Calculated properties

formula  case  method  remark  phonon thermal conductivity at 300 K with defect-induced force-constant changes but no mass difference [W/(m K)]
4H-SiC  point defect Li_C, 4H polytype, C k site, charge state -1, off-site Li resembling an interstitial-vacancy pair, free-carrier scattering neglected, defect concentration 1×10²⁰ cm⁻³, directionally averaged  PBEsol (partly with r2SCAN force constants) + T-matrix and Boltzmann transport  the same calculation in r2SCAN missed its lab check on dopants that give free carriers; the defect's scattering is probably a little low; from a small supercell, whose images affect the defect strongly  179